{"compound": "KAcPdO3", "space_group": "#12", "method": "r2SCAN meta-GGA", "enthalpy of formation [eV atom⁻¹]": -2.1}
{"compound": "Y4Bi3Sb", "space_group": "#13", "method": "r²SCAN+rVV10", "enthalpy of formation [eV atom⁻¹]": -1.2}
{"compound": "BaRhF5", "space_group": "#15", "method": "r2SCAN meta-GGA", "enthalpy of formation [eV atom⁻¹]": -2.8}
{"compound": "Ca5Ga5Sn", "space_group": "#187", "method": "r2SCAN meta-GGA", "enthalpy of formation [eV atom⁻¹]": -0.6}
{"compound": "MnAu2Zn3", "space_group": "#65", "method": "r2SCAN meta-GGA", "enthalpy of formation [eV atom⁻¹]": -0.2}
{"compound": "Ti2AsTe6", "space_group": "C2/m", "method": "r²SCAN+rVV10", "enthalpy of formation [eV atom⁻¹]": -0.5}
{"compound": "K2In2B2P4O16(OH)2", "space_group": "#2", "method": "r2SCAN meta-GGA", "enthalpy of formation [eV atom⁻¹]": -2.3}
{"compound": "ThAsS", "space_group": "#129", "method": "r2SCAN meta-GGA", "enthalpy of formation [eV atom⁻¹]": -1.8}
{"compound": "ScZrAgIn", "space_group": "#216", "method": "r2SCAN meta-GGA", "enthalpy of formation [eV atom⁻¹]": -0.3}
{"compound": "CuAsO2", "space_group": "#2", "method": "r²SCAN+rVV10", "enthalpy of formation [eV atom⁻¹]": -0.9}
{"compound": "CaMg6", "space_group": "#62", "method": "r2SCAN meta-GGA", "enthalpy of formation [eV atom⁻¹]": 0.0}
{"compound": "HfTiNi2", "space_group": "#11", "method": "r2SCAN meta-GGA", "enthalpy of formation [eV atom⁻¹]": -0.4}
{"compound": "C19H19NO", "space_group": "#9", "method": "r²SCAN+rVV10", "enthalpy of formation [eV atom⁻¹]": -0.1}
{"compound": "AlThSbO6", "space_group": "#149", "method": "r2SCAN meta-GGA", "enthalpy of formation [eV atom⁻¹]": -2.9}
{"compound": "CaH2Cl6", "space_group": "#15", "method": "r²SCAN+rVV10", "enthalpy of formation [eV atom⁻¹]": -1.2}
{"compound": "Mn2Pd4GaSb", "space_group": "#166", "method": "r2SCAN meta-GGA", "enthalpy of formation [eV atom⁻¹]": -0.5}
{"compound": "BaSr2MnBr8", "space_group": "#10", "method": "r²SCAN+U+rVV10", "enthalpy of formation [eV atom⁻¹]": -2.1}
{"compound": "Pd8BBi2", "space_group": "#12", "method": "r2SCAN meta-GGA", "enthalpy of formation [eV atom⁻¹]": -0.2}
{"compound": "Bi2CuTiS5", "space_group": "Cmc21", "method": "r²SCAN+rVV10", "enthalpy of formation [eV atom⁻¹]": -0.7}
{"compound": "NiCuSn2", "space_group": "#11", "method": "r2SCAN meta-GGA", "enthalpy of formation [eV atom⁻¹]": 0.0}
{"compound": "Cu4MgGa2Al2O4(AsO4)4", "space_group": "#1", "method": "r²SCAN+U", "enthalpy of formation [eV atom⁻¹]": -1.8}
{"compound": "C14H15NOS", "space_group": "Pc", "method": "r²SCAN+rVV10", "enthalpy of formation [eV atom⁻¹]": -0.1}
{"compound": "La2Pd6Sn", "space_group": "#164", "method": "r2SCAN meta-GGA", "enthalpy of formation [eV atom⁻¹]": -0.8}
{"compound": "MgAu2", "space_group": "C2/m", "method": "r2SCAN meta-GGA", "enthalpy of formation [eV atom⁻¹]": -0.5}
{"compound": "La2In3Ge2", "space_group": "#12", "method": "r2SCAN meta-GGA", "enthalpy of formation [eV atom⁻¹]": -0.6}
{"compound": "CrU2S6", "space_group": "#14", "method": "r2SCAN meta-GGA", "enthalpy of formation [eV atom⁻¹]": -1.5}
{"compound": "TiTe", "space_group": "#109", "method": "r2SCAN meta-GGA", "enthalpy of formation [eV atom⁻¹]": -0.7}
{"compound": "TaV2Mo8", "space_group": "#12", "method": "r2SCAN meta-GGA", "enthalpy of formation [eV atom⁻¹]": -0.1}
{"compound": "Ti2AuGa", "space_group": "#123", "method": "r2SCAN meta-GGA", "enthalpy of formation [eV atom⁻¹]": -0.5}
{"compound": "CaPd2In2", "space_group": "#129", "method": "r2SCAN meta-GGA", "enthalpy of formation [eV atom⁻¹]": -0.6}
{"compound": "Zr3Co2Ru", "space_group": "#123", "method": "r2SCAN meta-GGA", "enthalpy of formation [eV atom⁻¹]": -0.4}
{"compound": "Cu5Sb2", "space_group": "#72", "method": "r2SCAN meta-GGA", "enthalpy of formation [eV atom⁻¹]": 0.1}